Relaxed structures from a DFT study of these cases:
- bis(ethylcyclopentadienyl)ruthenium adsorbed on a full inhibitor layer of (dimethylamino)trimethylsilane (bound by SiMe3(NMe2) + H* → SiC3H9* + C2H7N; 2.3 per nm²) on hydroxylated rutile SnO2(110), with 4.7 terminal OH and 4.7 bridging OH per nm²
- the reaction O-[C3H9Si]* + Ru(EtCp)2 → O-Ru(EtCp)* + [C3H9Si]EtCp (Ru(EtCp)2 = bis(ethylcyclopentadienyl)ruthenium) at a full inhibitor layer of (dimethylamino)trimethylsilane (bound by SiMe3(NMe2) + H* → SiC3H9* + C2H7N; 2.3 per nm²) on hydroxylated rutile SnO2(110), with 4.7 terminal OH and 4.7 bridging OH per nm²
- the reaction O-H* + Ru(EtCp)2 → O-Ru(EtCp)* + EtCpH (Ru(EtCp)2 = bis(ethylcyclopentadienyl)ruthenium) at a full inhibitor layer of (dimethylamino)trimethylsilane (bound by SiMe3(NMe2) + H* → SiC3H9* + C2H7N; 2.3 per nm²) on hydroxylated rutile SnO2(110), with 4.7 terminal OH and 4.7 bridging OH per nm²
- bis(ethylcyclopentadienyl)ruthenium adsorbed on a full inhibitor layer of (dimethylamino)trimethylsilane (bound by SiMe3(NMe2) + H* → SiC3H9* + C2H7N; 2.3 per nm²), less one molecule per cell, on hydroxylated rutile SnO2(110), with 4.7 terminal OH and 4.7 bridging OH per nm²
- the reaction O-H* + Ru(EtCp)2 → O-Ru(EtCp)* + EtCpH (Ru(EtCp)2 = bis(ethylcyclopentadienyl)ruthenium) at a full inhibitor layer of (dimethylamino)trimethylsilane (bound by SiMe3(NMe2) + H* → SiC3H9* + C2H7N; 2.3 per nm²), less one molecule per cell, on hydroxylated rutile SnO2(110), with 4.7 terminal OH and 4.7 bridging OH per nm²
- the reaction O-[C3H9Si]* + Ru(EtCp)2 → O-Ru(EtCp)* + [C3H9Si]EtCp (Ru(EtCp)2 = bis(ethylcyclopentadienyl)ruthenium) at a full inhibitor layer of (dimethylamino)trimethylsilane (bound by SiMe3(NMe2) + H* → SiC3H9* + C2H7N; 2.3 per nm²), less one molecule per cell, on hydroxylated rutile SnO2(110), with 4.7 terminal OH and 4.7 bridging OH per nm²

They can include metastable forms and reference structures, such as a clean host or a free molecule. Learned potentials proposed many of the starting structures, and made any amorphous part.

A slab (C23H66O108RuSi3Sn48), relaxed in r2SCAN+rVV10 with the first 90 atoms held:
249
Lattice="11.7086 0 0 4.0184 10.9974 0 0 0 37.5" pbc="T T F"
H 0.828 0.143 6.003
H 3.453 1.976 6.006
H 6.062 3.806 6
H 8.692 5.643 6.003
H 11.317 7.475 6.007
H 13.927 9.304 6.001
O 2.922 1.295 6.444
O 5.537 3.125 6.444
O 8.164 4.962 6.444
O 10.786 6.794 6.445
O 13.402 8.622 6.445
O 4.319 10.459 6.444
H 6.565 1.755 6.693
H 9.187 3.588 6.692
H 11.807 5.422 6.694
H 2.718 7.256 6.695
H 5.341 9.089 6.694
H 7.963 10.921 6.693
O 7.095 1.01 7.107
O 9.716 2.843 7.107
O 12.337 4.676 7.109
O 3.249 6.51 7.108
O 5.871 8.343 7.108
O 8.492 10.176 7.108
O 9.669 0.12 8.24
O 12.29 1.953 8.241
O 3.202 3.786 8.242
O 5.824 5.619 8.24
O 8.445 7.452 8.241
O 11.066 9.284 8.242
Sn 2.659 1.777 8.392
Sn 5.279 3.61 8.392
Sn 7.901 5.443 8.391
Sn 10.522 7.275 8.392
Sn 13.143 9.109 8.392
Sn 4.056 10.942 8.392
Sn 8.5 1.793 8.465
Sn 11.122 3.626 8.466
Sn 2.034 5.459 8.466
Sn 4.655 7.292 8.465
Sn 7.277 9.125 8.466
Sn 9.898 10.958 8.466
O 4.719 1.633 8.638
O 7.339 3.466 8.635
O 9.961 5.299 8.638
O 12.582 7.132 8.639
O 3.494 8.965 8.635
O 6.116 10.798 8.637
O 7.262 0.776 9.745
O 9.883 2.609 9.745
O 12.504 4.442 9.746
O 3.417 6.274 9.745
O 6.038 8.107 9.745
O 8.659 9.94 9.746
O 11.658 0.071 10.449
O 2.571 1.904 10.45
O 5.192 3.738 10.449
O 7.813 5.571 10.449
O 10.434 7.403 10.45
O 13.055 9.236 10.45
Sn 1.314 0.911 11.747
O 5.114 1.058 11.712
Sn 3.936 2.744 11.747
O 7.735 2.891 11.712
Sn 6.556 4.577 11.747
O 10.356 4.724 11.713
Sn 9.178 6.41 11.747
O 12.977 6.557 11.713
Sn 11.799 8.243 11.747
O 3.89 8.39 11.713
Sn 14.42 10.076 11.748
O 6.511 10.223 11.714
Sn 7.173 0.905 11.802
Sn 9.794 2.737 11.802
Sn 12.415 4.57 11.802
Sn 3.328 6.403 11.802
Sn 5.949 8.236 11.802
Sn 8.57 10.069 11.803
O 9.226 0.759 11.857
O 11.847 2.592 11.857
O 2.76 4.425 11.858
O 5.381 6.258 11.858
O 8.002 8.091 11.858
O 10.623 9.924 11.857
O 2.657 1.782 13.054
O 5.278 3.615 13.054
O 7.899 5.448 13.054
O 10.52 7.281 13.055
O 13.141 9.114 13.055
O 4.054 10.947 13.054
O 9.743 2.811 13.848
O 3.278 6.477 13.848
O 8.521 10.143 13.849
O 7.121 0.976 13.851
O 12.364 4.642 13.85
O 5.897 8.308 13.851
O 9.641 0.164 15.044
O 12.262 2 15.045
O 3.176 3.83 15.045
O 5.795 5.665 15.045
O 8.418 7.496 15.045
O 11.038 9.332 15.044
Sn 11.695 0.021 15.097
Sn 2.607 1.854 15.099
Sn 5.229 3.686 15.098
Sn 7.848 5.519 15.099
Sn 10.471 7.352 15.097
Sn 13.091 9.185 15.099
Sn 5.841 0.013 15.163
O 4.665 1.699 15.191
Sn 8.468 1.846 15.153
O 7.288 3.533 15.197
Sn 11.083 3.679 15.16
O 9.906 5.365 15.19
Sn 13.712 5.513 15.152
O 12.53 7.199 15.195
Sn 4.617 7.345 15.161
O 3.441 9.031 15.189
Sn 7.245 9.179 15.153
O 6.064 10.865 15.197
O 12.455 4.522 16.449
O 7.209 0.86 16.456
O 9.831 2.673 16.458
O 3.366 6.339 16.46
O 5.988 8.188 16.452
O 8.608 10.007 16.461
O 11.611 0.146 17.152
O 2.513 1.989 17.158
O 5.147 3.809 17.155
O 7.749 5.654 17.158
O 10.387 7.479 17.151
O 12.993 9.322 17.155
O 5.045 1.114 18.234
O 10.288 4.781 18.216
O 3.823 8.448 18.219
O 7.702 2.963 18.31
O 12.942 6.63 18.292
O 6.478 10.294 18.3
Sn 1.282 0.962 18.433
Sn 3.901 2.797 18.432
Sn 6.522 4.628 18.438
Sn 9.145 6.461 18.425
Sn 11.765 8.296 18.434
Sn 14.385 10.128 18.427
Sn 7.115 0.984 18.504
Sn 9.752 2.805 18.529
Sn 12.358 4.65 18.493
Sn 3.279 6.475 18.534
Sn 5.891 8.314 18.497
Sn 8.525 10.135 18.533
O 9.193 0.804 18.675
O 11.828 2.635 18.659
O 2.727 4.471 18.676
O 5.354 6.3 18.673
O 7.968 8.132 18.67
O 10.6 9.967 18.667
O 2.682 1.753 19.801
O 5.314 3.567 19.787
O 7.927 5.42 19.798
O 10.557 7.234 19.778
O 13.167 9.088 19.794
O 4.092 10.9 19.78
H 3.204 1.024 20.228
H 5.847 2.789 20.17
H 8.453 4.694 20.225
H 11.092 6.456 20.16
H 13.697 8.355 20.214
H 4.626 10.122 20.164
O 6.728 1.446 20.434
O 11.968 5.117 20.416
O 5.507 8.78 20.422
O 9.595 3.299 20.476
O 3.077 6.989 20.476
O 8.34 10.606 20.486
H 11.328 4.462 20.741
H 6.093 0.788 20.762
H 4.871 8.128 20.757
H 2.169 4.122 21.524
H 7.418 7.692 21.509
H 8.596 0.441 21.628
H 10.368 0.421 21.673
H 3.925 4.154 21.764
H 9.173 7.694 21.76
Si 9.537 2.71 22.028
Si 2.977 6.407 22.032
Si 8.272 9.976 22.022
C 9.473 0.853 22.125
C 2.972 4.553 22.119
C 8.225 8.118 22.101
H 7.169 3.37 22.199
H 12.254 6.86 22.283
H 5.862 10.448 22.306
H 11.99 2.812 22.464
H 10.714 10.067 22.473
H 5.408 6.616 22.571
H 2.81 0.844 22.814
C 8.061 3.544 22.805
C 13.163 7.175 22.798
H 13.215 8.268 22.767
C 6.773 10.748 22.828
C 11.094 3.238 22.926
H 8.219 4.626 22.87
C 9.821 10.496 22.939
H 5.948 0.579 23.015
H 11.229 4.322 22.98
C 4.475 7.02 22.976
H 4.559 8.111 22.995
H 8.079 7.814 23.143
H 9.454 0.546 23.176
H 2.845 4.232 23.157
H 5.295 2.705 23.464
H 7.849 3.176 23.812
H 13.072 6.882 23.848
H 6.677 10.431 23.87
H 11.058 2.863 23.954
H 4.399 6.681 24.013
H 9.774 10.112 23.963
C 4.987 2.986 24.459
H 6.127 4.879 24.81
H 7.851 0.56 24.91
H 3.564 1.361 25.025
C 5.425 4.143 25.172
C 4.064 2.281 25.286
C 7.63 0.955 25.89
H 8.879 2.808 25.988
Ru 6.004 2.358 26.278
C 4.769 4.146 26.441
C 8.169 2.148 26.462
C 3.925 2.991 26.523
H 10.181 10.47 26.706
C 6.73 0.381 26.839
H 2.27 0.739 26.927
H 4.881 4.892 27.215
H 7.516 5.08 27.445
H 2.048 3.165 27.489
H 9.221 4.64 27.514
C 3.005 2.651 27.652
C 2.749 1.158 27.814
C 7.603 2.325 27.767
H 3.689 0.625 27.967
C 6.715 1.223 27.994
C 8.311 4.733 28.108
H 3.418 3.063 28.577
H 2.095 0.963 28.664
C 7.928 3.406 28.75
H 6.14 1.061 28.893
H 8.489 5.496 28.867
H 8.749 3.063 29.391
H 7.066 3.545 29.408

A slab (C23H66O108RuSi3Sn48), relaxed in r2SCAN+rVV10 with the first 90 atoms held:
249
Lattice="11.7086 0 0 4.0184 10.9974 0 0 0 37.5" pbc="T T F"
H 0.828 0.143 6.003
H 3.453 1.976 6.006
H 6.062 3.806 6
H 8.692 5.643 6.003
H 11.317 7.475 6.007
H 13.927 9.304 6.001
O 2.922 1.295 6.444
O 5.537 3.125 6.444
O 8.164 4.962 6.444
O 10.786 6.794 6.445
O 13.402 8.622 6.445
O 4.319 10.459 6.444
H 6.565 1.755 6.693
H 9.187 3.588 6.692
H 11.807 5.422 6.694
H 2.718 7.256 6.695
H 5.341 9.089 6.694
H 7.963 10.921 6.693
O 7.095 1.01 7.107
O 9.716 2.843 7.107
O 12.337 4.676 7.109
O 3.249 6.51 7.108
O 5.871 8.343 7.108
O 8.492 10.176 7.108
O 9.669 0.12 8.24
O 12.29 1.953 8.241
O 3.202 3.786 8.242
O 5.824 5.619 8.24
O 8.445 7.452 8.241
O 11.066 9.284 8.242
Sn 2.659 1.777 8.392
Sn 5.279 3.61 8.392
Sn 7.901 5.443 8.391
Sn 10.522 7.275 8.392
Sn 13.143 9.109 8.392
Sn 4.056 10.942 8.392
Sn 8.5 1.793 8.465
Sn 11.122 3.626 8.466
Sn 2.034 5.459 8.466
Sn 4.655 7.292 8.465
Sn 7.277 9.125 8.466
Sn 9.898 10.958 8.466
O 4.719 1.633 8.638
O 7.339 3.466 8.635
O 9.961 5.299 8.638
O 12.582 7.132 8.639
O 3.494 8.965 8.635
O 6.116 10.798 8.637
O 7.262 0.776 9.745
O 9.883 2.609 9.745
O 12.504 4.442 9.746
O 3.417 6.274 9.745
O 6.038 8.107 9.745
O 8.659 9.94 9.746
O 11.658 0.071 10.449
O 2.571 1.904 10.45
O 5.192 3.738 10.449
O 7.813 5.571 10.449
O 10.434 7.403 10.45
O 13.055 9.236 10.45
Sn 1.314 0.911 11.747
O 5.114 1.058 11.712
Sn 3.936 2.744 11.747
O 7.735 2.891 11.712
Sn 6.556 4.577 11.747
O 10.356 4.724 11.713
Sn 9.178 6.41 11.747
O 12.977 6.557 11.713
Sn 11.799 8.243 11.747
O 3.89 8.39 11.713
Sn 14.42 10.076 11.748
O 6.511 10.223 11.714
Sn 7.173 0.905 11.802
Sn 9.794 2.737 11.802
Sn 12.415 4.57 11.802
Sn 3.328 6.403 11.802
Sn 5.949 8.236 11.802
Sn 8.57 10.069 11.803
O 9.226 0.759 11.857
O 11.847 2.592 11.857
O 2.76 4.425 11.858
O 5.381 6.258 11.858
O 8.002 8.091 11.858
O 10.623 9.924 11.857
O 2.657 1.782 13.054
O 5.278 3.615 13.054
O 7.899 5.448 13.054
O 10.52 7.281 13.055
O 13.141 9.114 13.055
O 4.054 10.947 13.054
O 9.744 2.811 13.847
O 3.278 6.477 13.849
O 8.52 10.142 13.849
O 7.12 0.976 13.851
O 12.364 4.643 13.851
O 5.897 8.307 13.852
O 9.641 0.165 15.043
O 12.263 2 15.044
O 3.176 3.831 15.045
O 5.795 5.665 15.046
O 8.417 7.495 15.046
O 11.037 9.331 15.044
Sn 11.695 0.02 15.096
Sn 2.607 1.854 15.099
Sn 5.229 3.686 15.099
Sn 7.847 5.519 15.101
Sn 10.47 7.352 15.098
Sn 13.09 9.185 15.097
Sn 5.84 0.012 15.162
O 4.665 1.7 15.19
Sn 8.468 1.846 15.151
O 7.288 3.533 15.197
Sn 11.083 3.679 15.159
O 9.906 5.365 15.193
Sn 13.712 5.514 15.154
O 12.529 7.198 15.194
Sn 4.616 7.345 15.163
O 3.441 9.031 15.188
Sn 7.245 9.179 15.154
O 6.065 10.865 15.197
O 7.209 0.86 16.453
O 9.83 2.676 16.456
O 12.454 4.522 16.451
O 3.365 6.342 16.464
O 5.989 8.186 16.454
O 8.608 10.006 16.462
O 11.613 0.144 17.149
O 2.514 1.991 17.158
O 5.147 3.811 17.156
O 7.747 5.656 17.163
O 10.385 7.478 17.154
O 12.993 9.319 17.151
O 5.045 1.115 18.232
O 10.288 4.779 18.229
O 3.825 8.449 18.22
O 7.701 2.966 18.306
O 12.937 6.627 18.293
O 6.479 10.294 18.296
Sn 1.283 0.962 18.43
Sn 3.902 2.799 18.433
Sn 6.52 4.629 18.442
Sn 9.145 6.459 18.43
Sn 11.765 8.296 18.432
Sn 14.385 10.129 18.422
Sn 7.115 0.985 18.499
Sn 9.751 2.802 18.526
Sn 12.361 4.644 18.494
Sn 3.274 6.48 18.54
Sn 5.892 8.314 18.499
Sn 8.523 10.137 18.535
O 11.826 2.631 18.649
O 9.192 0.802 18.662
O 2.732 4.475 18.68
O 5.348 6.3 18.686
O 7.97 8.132 18.679
O 10.596 9.966 18.669
O 2.68 1.757 19.8
O 5.312 3.569 19.791
O 7.928 5.417 19.805
O 10.56 7.23 19.785
O 13.163 9.095 19.786
O 4.092 10.902 19.776
H 3.206 1.026 20.223
H 5.846 2.794 20.174
H 8.449 4.688 20.231
H 11.094 6.46 20.17
H 13.703 8.356 20.194
H 4.629 10.131 20.164
O 6.744 1.444 20.428
O 11.998 5.08 20.424
O 5.52 8.785 20.424
O 9.592 3.262 20.479
O 3.038 7.031 20.476
O 8.327 10.626 20.485
H 11.361 4.422 20.747
H 6.114 0.787 20.766
H 4.875 8.145 20.765
H 8.711 0.346 21.483
H 7.455 7.731 21.571
H 2.467 4.17 21.665
H 10.458 0.347 21.781
H 9.214 7.771 21.804
Si 9.545 2.629 22.014
H 4.184 4.471 21.985
Si 8.261 10.04 22.037
C 9.504 0.771 22.097
Si 2.885 6.569 22.066
C 8.262 8.182 22.149
H 7.144 3.131 22.292
C 3.166 4.744 22.277
H 12.104 6.553 22.306
H 12.002 2.838 22.398
H 5.834 10.4 22.404
H 12.761 8.188 22.504
H 10.706 10.262 22.511
H 2.73 0.887 22.724
C 12.933 7.128 22.717
C 8.059 3.415 22.817
H 8.153 4.505 22.776
H 5.184 7.347 22.771
C 6.753 10.796 22.839
C 11.098 3.18 22.912
H 3.97 8.625 22.937
H 5.839 0.735 23.005
H 11.171 4.265 23.03
C 4.145 7.55 23.044
C 9.782 10.642 22.955
H 9.328 0.469 23.135
H 8.136 7.897 23.198
H 3.026 4.457 23.323
H 12.919 7.014 23.805
H 11.117 2.738 23.914
H 7.947 3.143 23.869
H 6.737 10.583 23.911
H 6.88 5.863 23.966
H 9.745 10.273 23.985
H 4.041 7.304 24.104
H 5.515 3.603 24.502
C 6.281 5.679 24.844
H 9.38 6.549 24.877
C 5.553 4.483 25.125
H 10.954 5.816 25.174
H 10.763 7.559 25.326
H 5.989 8.622 25.274
H 9.554 3.883 25.504
C 10.272 6.601 25.506
H 7.609 8.031 25.569
C 6.072 6.608 25.913
C 6.587 8.012 25.963
C 4.892 4.66 26.378
C 9.069 4.012 26.46
Ru 7.051 4.808 26.679
H 8.023 2.053 26.759
H 4.267 3.934 26.875
C 5.21 5.966 26.863
C 9.911 6.434 26.977
C 8.256 3.043 27.123
C 9.124 5.194 27.266
H 9.346 7.303 27.328
H 7.005 9.629 27.344
C 6.556 8.635 27.352
H 10.832 6.413 27.574
H 5.531 8.74 27.715
H 4.868 6.391 27.794
H 7.101 8.016 28.068
C 7.801 3.617 28.348
C 8.334 4.941 28.435
H 7.164 3.14 29.077
H 8.17 5.638 29.243

A slab (C23H66O108RuSi3Sn48), relaxed in r2SCAN+rVV10 with the first 90 atoms held:
249
Lattice="11.7086 0 0 4.0184 10.9974 0 0 0 37.5" pbc="T T F"
H 0.828 0.143 6.003
H 3.453 1.976 6.006
H 6.062 3.806 6
H 8.692 5.643 6.003
H 11.317 7.475 6.007
H 13.927 9.304 6.001
O 2.922 1.295 6.444
O 5.537 3.125 6.444
O 8.164 4.962 6.444
O 10.786 6.794 6.445
O 13.402 8.622 6.445
O 4.319 10.459 6.444
H 6.565 1.755 6.693
H 9.187 3.588 6.692
H 11.807 5.422 6.694
H 2.718 7.256 6.695
H 5.341 9.089 6.694
H 7.963 10.921 6.693
O 7.095 1.01 7.107
O 9.716 2.843 7.107
O 12.337 4.676 7.109
O 3.249 6.51 7.108
O 5.871 8.343 7.108
O 8.492 10.176 7.108
O 9.669 0.12 8.24
O 12.29 1.953 8.241
O 3.202 3.786 8.242
O 5.824 5.619 8.24
O 8.445 7.452 8.241
O 11.066 9.284 8.242
Sn 2.659 1.777 8.392
Sn 5.279 3.61 8.392
Sn 7.901 5.443 8.391
Sn 10.522 7.275 8.392
Sn 13.143 9.109 8.392
Sn 4.056 10.942 8.392
Sn 8.5 1.793 8.465
Sn 11.122 3.626 8.466
Sn 2.034 5.459 8.466
Sn 4.655 7.292 8.465
Sn 7.277 9.125 8.466
Sn 9.898 10.958 8.466
O 4.719 1.633 8.638
O 7.339 3.466 8.635
O 9.961 5.299 8.638
O 12.582 7.132 8.639
O 3.494 8.965 8.635
O 6.116 10.798 8.637
O 7.262 0.776 9.745
O 9.883 2.609 9.745
O 12.504 4.442 9.746
O 3.417 6.274 9.745
O 6.038 8.107 9.745
O 8.659 9.94 9.746
O 11.658 0.071 10.449
O 2.571 1.904 10.45
O 5.192 3.738 10.449
O 7.813 5.571 10.449
O 10.434 7.403 10.45
O 13.055 9.236 10.45
Sn 1.314 0.911 11.747
O 5.114 1.058 11.712
Sn 3.936 2.744 11.747
O 7.735 2.891 11.712
Sn 6.556 4.577 11.747
O 10.356 4.724 11.713
Sn 9.178 6.41 11.747
O 12.977 6.557 11.713
Sn 11.799 8.243 11.747
O 3.89 8.39 11.713
Sn 14.42 10.076 11.748
O 6.511 10.223 11.714
Sn 7.173 0.905 11.802
Sn 9.794 2.737 11.802
Sn 12.415 4.57 11.802
Sn 3.328 6.403 11.802
Sn 5.949 8.236 11.802
Sn 8.57 10.069 11.803
O 9.226 0.759 11.857
O 11.847 2.592 11.857
O 2.76 4.425 11.858
O 5.381 6.258 11.858
O 8.002 8.091 11.858
O 10.623 9.924 11.857
O 2.657 1.782 13.054
O 5.278 3.615 13.054
O 7.899 5.448 13.054
O 10.52 7.281 13.055
O 13.141 9.114 13.055
O 4.054 10.947 13.054
O 9.744 2.811 13.847
O 3.278 6.477 13.848
O 8.52 10.143 13.849
O 7.12 0.976 13.851
O 12.364 4.642 13.85
O 5.897 8.308 13.851
O 9.641 0.164 15.043
O 12.262 2 15.044
O 3.176 3.83 15.044
O 5.795 5.665 15.044
O 8.418 7.496 15.044
O 11.037 9.332 15.044
Sn 11.694 0.02 15.097
Sn 2.606 1.854 15.098
Sn 5.229 3.686 15.097
Sn 7.848 5.52 15.099
Sn 10.471 7.352 15.097
Sn 13.09 9.185 15.099
Sn 5.84 0.013 15.162
O 4.664 1.699 15.189
Sn 8.468 1.847 15.151
O 7.288 3.533 15.196
Sn 11.083 3.679 15.159
O 9.906 5.365 15.189
Sn 13.712 5.513 15.153
O 12.53 7.199 15.194
Sn 4.616 7.344 15.161
O 3.44 9.031 15.189
Sn 7.245 9.179 15.153
O 6.064 10.864 15.195
O 7.211 0.858 16.453
O 9.831 2.674 16.457
O 12.454 4.522 16.451
O 3.366 6.341 16.461
O 5.988 8.187 16.452
O 8.607 10.007 16.461
O 11.612 0.144 17.152
O 2.511 1.988 17.156
O 5.147 3.81 17.154
O 7.75 5.655 17.158
O 10.388 7.478 17.152
O 12.993 9.321 17.156
O 5.045 1.115 18.227
O 10.289 4.78 18.221
O 3.823 8.447 18.225
O 7.701 2.963 18.306
O 12.942 6.629 18.296
O 6.476 10.294 18.299
Sn 1.281 0.962 18.433
Sn 3.901 2.797 18.428
Sn 6.522 4.628 18.437
Sn 9.145 6.462 18.426
Sn 11.764 8.295 18.435
Sn 14.386 10.127 18.428
Sn 7.116 0.982 18.497
Sn 9.75 2.804 18.527
Sn 12.359 4.648 18.495
Sn 3.279 6.474 18.536
Sn 5.893 8.312 18.495
Sn 8.522 10.138 18.535
O 9.193 0.802 18.672
O 11.825 2.633 18.66
O 2.728 4.471 18.676
O 5.354 6.298 18.673
O 7.971 8.135 18.674
O 10.596 9.965 18.67
O 2.681 1.757 19.798
O 5.314 3.566 19.785
O 7.927 5.421 19.798
O 10.558 7.231 19.782
O 13.166 9.088 19.796
O 4.091 10.899 19.783
H 3.21 1.026 20.217
H 5.847 2.789 20.167
H 8.455 4.691 20.218
H 11.092 6.456 20.166
H 13.695 8.355 20.215
H 4.625 10.126 20.167
O 6.736 1.435 20.426
O 11.982 5.104 20.423
O 5.526 8.771 20.421
O 9.584 3.299 20.473
O 3.075 6.983 20.48
O 8.328 10.642 20.484
H 11.339 4.452 20.746
H 6.095 0.783 20.753
H 4.899 8.116 20.766
H 8.717 0.412 21.543
H 7.546 7.734 21.534
H 2.277 4.103 21.552
H 10.459 0.471 21.865
H 4.018 4.188 21.87
H 9.282 7.852 21.869
Si 9.475 2.728 22.029
Si 2.987 6.43 22.045
Si 8.212 10.073 22.04
C 9.487 0.873 22.161
H 7.051 3.126 22.203
C 3.04 4.574 22.171
C 8.295 8.217 22.161
H 12.248 6.77 22.295
H 5.761 10.347 22.277
H 11.907 3.014 22.508
H 7.958 4.586 22.633
H 5.408 6.753 22.598
H 10.622 10.429 22.63
H 2.584 0.855 22.681
C 7.931 3.496 22.735
H 13.141 8.236 22.738
C 13.142 7.144 22.797
C 6.639 10.763 22.772
H 5.649 0.863 23.047
C 10.974 3.354 22.969
H 11.016 4.445 23.046
C 4.452 7.118 22.986
H 4.482 8.212 22.983
C 9.656 10.767 23.016
H 9.308 0.583 23.202
H 2.864 4.282 23.211
H 8.115 7.917 23.198
H 7.799 3.273 23.796
H 6.573 10.523 23.836
H 13.071 6.874 23.855
H 10.964 2.955 23.988
H 4.393 6.799 24.03
H 5.404 3.993 24.129
H 9.58 10.414 24.05
H 3.641 2.38 24.372
H 7.364 5.688 24.84
C 5.534 4.425 25.11
H 7.122 0.99 25.288
C 3.477 2.13 25.421
H 2.533 1.586 25.483
H 9.245 2.634 25.49
C 6.579 5.327 25.486
H 4.287 1.468 25.732
H 2.606 4.017 25.974
C 7.429 1.521 26.177
C 4.697 4.195 26.25
C 8.556 2.394 26.285
C 3.442 3.38 26.292
H 10.775 4.243 26.367
Ru 6.734 3.521 26.684
H 9.492 5.396 26.727
C 6.397 5.661 26.863
C 10.27 4.776 27.175
H 3.237 3.107 27.331
C 5.242 4.96 27.332
H 7.023 6.319 27.447
C 6.781 1.486 27.45
C 8.613 2.911 27.62
H 11.005 5.428 27.648
H 5.896 0.919 27.7
C 9.666 3.811 28.188
C 7.508 2.343 28.336
H 4.843 4.991 28.336
H 10.463 3.188 28.614
H 9.236 4.368 29.025
H 7.266 2.541 29.37
